Simulation summary

Calculations on wurtz-stannite AgCd2GaS4(010) surface (top layer Cd2S2, then GaS, from the bulk band edges) with DFT-r2SCAN yield a conduction band minimum below the vacuum level of 4.61 eV.